Simulation summary

Crystal; Case; Method; Remark; Binding energy (positive if bound) relative to interstitial H 5.6 Å into the amorphous HfO2 (Fermi level at the VBM of monolayer WS2) [eV]
O dangling bond (back-bonded to two Hf atoms) with added H near the amorphous HfO2/monolayer WS2 interface; 1.2 Å into the a-HfO2 from interface 2; HSE06+D3(BJ); "one site in one model; the defect moves or rebonds away from this site; a lower structure may be missing; not checked against measurements"; 0.13